PBE gives rhombohedral perovskite KNbO3 (+0.8% biaxial strain in the (0001) plane) a strain perpendicular to the (0001) plane of -0.346 %.

PBE+D3(BJ) gives Se (P3121) (-2.25% biaxial strain in the (0001) plane) a strain perpendicular to the (0001) plane of 1.290 %.

PBEsol gives Hg5S3SeTe (R3m, rhombohedral) (-1.5% biaxial strain in the (0001) plane) a strain perpendicular to the (0001) plane of 1.356 %.

PBEsol gives beta-Si3N4 (P6_3/m, hexagonal) (+3.6% biaxial strain in the (0001) plane) a strain perpendicular to the (0001) plane of -1.235 %.

PBEsol predicts that Mg2GeSiO6 (R3, rhombohedral) (-1% biaxial strain in the (0001) plane) has a strain perpendicular to the (0001) plane of 0.516 %.

r²SCAN predicts that Hf3Al3C5 (P6_3/mmc, hexagonal) (+1% biaxial strain in the (0001) plane) has a strain perpendicular to the (0001) plane of -0.473 %.

PBE predicts that InGaZnO4 (R3m, rhombohedral) (-0.75% biaxial strain in the (0001) plane) has a strain perpendicular to the (0001) plane of 0.702 %.

PBEsol predicts that wurtzite ZnSe (P63mc) (+0.75% biaxial strain in the (0001) plane) has a strain perpendicular to the (0001) plane of -0.456 %.

PBEsol predicts that Hg2AsI (R3m, rhombohedral) (+1.6% biaxial strain in the (0001) plane) has a strain perpendicular to the (0001) plane of -0.915 %.

PBE+D3(BJ) gives SnPtS3Se (P3m1, trigonal) (+1.6% biaxial strain in the (0001) plane) a strain perpendicular to the (0001) plane of -1.740 %.

PBE predicts that ScInYN3 (P-3m1) (+1.5% biaxial strain in the (0001) plane) has a strain perpendicular to the (0001) plane of -0.744 %.

PBEsol predicts that CaCu5-type LaNi5 (+1.6% biaxial strain in the (0001) plane) has a strain perpendicular to the (0001) plane of -1.194 %.

PBE+D3(BJ) predicts that InGaSe2 (R3m) (-2.4% biaxial strain in the (0001) plane) has a strain perpendicular to the (0001) plane of 1.536 %.

r²SCAN gives Co4GeSi3 (R3) (+1% biaxial strain in the (0001) plane) a strain perpendicular to the (0001) plane of -0.724 %.

PBE+D3(BJ) predicts that VSSe (P3m1) (-0.8% biaxial strain in the (0001) plane) has a strain perpendicular to the (0001) plane of 0.620 %.

PBEsol gives ScAlN2 (P-3m1, trigonal) (-0.75% biaxial strain in the (0001) plane) a strain perpendicular to the (0001) plane of 0.256 %.

PBEsol gives Cu2GaAlO4 (P-3m1, trigonal) (-2% biaxial strain in the (0001) plane) a strain perpendicular to the (0001) plane of 0.759 %.

PBE gives wurtzite BP (P6_3mc, hexagonal) (+2% biaxial strain in the (0001) plane) a strain perpendicular to the (0001) plane of -0.184 %.

PBEsol gives CoNiSi4 (R-3m) (+1% biaxial strain in the (0001) plane) (remark: doubtful) a strain perpendicular to the (0001) plane of -0.586 %.

PBE gives Mn3Ni3SbP2 (P-6, hexagonal) (+1.2% biaxial strain in the (0001) plane) a strain perpendicular to the (0001) plane of -1.623 %.

LDA gives SnSi3C2Ge2 (P3m1) (+2% biaxial strain in the (0001) plane) a strain perpendicular to the (0001) plane of -0.660 %.

PBE+D3(BJ) gives W2Mo2S3Se5 (P3m1, trigonal) (-1.6% biaxial strain in the (0001) plane) a strain perpendicular to the (0001) plane of 0.592 %.

PBE+D3(BJ) predicts that W3MoS4Se4 (P3m1, trigonal) (-3% biaxial strain in the (0001) plane) has a strain perpendicular to the (0001) plane of 1.112 %.

r²SCAN predicts that Pt6TiSi2 (P-6, hexagonal) (-2% biaxial strain in the (0001) plane) has a strain perpendicular to the (0001) plane of 3.400 %.

PBE predicts that wurtzite CdS (P6_3mc, hexagonal) (-0.8% biaxial strain in the (0001) plane) has a strain perpendicular to the (0001) plane of 0.693 %.

r2SCAN+D3(BJ) predicts that W4S3Se5 (P3m1, trigonal) (+1% biaxial strain in the (0001) plane) has a strain perpendicular to the (0001) plane of -0.411 %.

PBEsol gives wurtzite ZnTe (-1.5% biaxial strain in the (0001) plane) a strain perpendicular to the (0001) plane of 0.844 %.

LDA predicts that Hf2Ru2AsP (P-6, hexagonal) (+1% biaxial strain in the (0001) plane) has a strain perpendicular to the (0001) plane of -1.011 %.

PBE+D3(BJ) predicts that BiSbSe3 (R3m) (+1% biaxial strain in the (0001) plane) has a strain perpendicular to the (0001) plane of -1.077 %.

PBE gives NiAgAl2 (R3m) (+3% biaxial strain in the (0001) plane) a strain perpendicular to the (0001) plane of -2.084 %.

PBEsol predicts that Al4AsSb3 (R3m, rhombohedral) (+2% biaxial strain in the (0001) plane) has a strain perpendicular to the (0001) plane of -1.090 %.

PBEsol gives Zr5Sn3Se (P6_3/mcm, hexagonal) (+0.8% biaxial strain in the (0001) plane) a strain perpendicular to the (0001) plane of -0.467 %.